compound & space group & case & theory & remark & defect formation energy [eV] \\
\hline
TiNbCo$_{8}$Al$_{2}$ & P3m1 & neutral Al-on-Co antisite defect (site 4 of 4), 36-atom supercell, referenced to the pure elements & BEEF-vdW & doubtful: it includes the strain energy of another functional's geometry & -0.58 \\
La5Cu4P4O4Cl2 & I4/mmm & neutral P-on-Cl antisite, 38-atom cell, from the pure elements & PET-OMat-S (machine-learned potential) & - & 5.43 \\
Mg$_{3}$Ni$_{2}$In$_{2}$ & R$\bar{3}$m & neutral In monovacancy, 28-atom supercell, referenced to the pure elements & vdW-DF-C09 & doubtful: it includes the strain energy of another functional's geometry & 2.10 \\
LiCu$_{3}$TiTe$_{4}$ & P$\bar{4}$3m & neutral Li-on-Ti antisite defect, 36-atom supercell, referenced to the pure elements & SCAN+rVV10 & doubtful: it includes the strain energy of another functional's geometry & 2.03 \\
ordered Ga$_{0.125}$Al$_{0.875}$N & Fmm2 & neutral Ga-on-Al antisite defect (site 3 of 4), 64-atom supercell, referenced to the pure elements & DFT-PBEsol & doubtful: the cell isn't fully relaxed & 2.23 \\
LaRh$_{2}$B$_{2}$N & I4/mmm & neutral Rh monovacancy, 30-atom supercell, referenced to the pure elements & SG4 & doubtful: it includes the strain energy of another functional's geometry & 3.25 \\
ScZr$_{9}$Al$_{2}$ & P4/mmm & neutral Al self-interstitial, 24-atom supercell, referenced to the pure elements & DFT-r2SCAN & - & 1.78 \\
Ag$_{2}$AlTe$_{3}$ & Cc & neutral Te monovacancy (site 3 of 3), 36-atom supercell, referenced to the pure elements & PET-OMAD-S (machine-learned potential) & - & 1.09 \\
Ca$_{2}$NiZn$_{7}$ & P$\bar{4}$m2 & neutral Ca monovacancy, 30-atom supercell, referenced to the pure elements & DFT-HSE06 & doubtful: it includes the strain energy of another functional's geometry & 2.78 \\
MgZrRhNi & F-43m & neutral Rh-on-Zr antisite, 32-atom cell, from the pure elements & optB88-vdW & doubtful: it includes the strain energy of another functional's geometry & 1.37 \\
ScWCr$_{4}$ & F$\bar{4}$3m & neutral Cr monovacancy, 24-atom supercell, referenced to the pure elements & DFT-HSE06 & doubtful: it includes the strain energy of another functional's geometry & 2.74 \\
TaCu3Zn2 & P4/mmm & neutral Ta vacancy, 24-atom cell, from the pure elements & DFT-HSE06 & doubtful: it includes the strain energy of another functional's geometry & 2.48 \\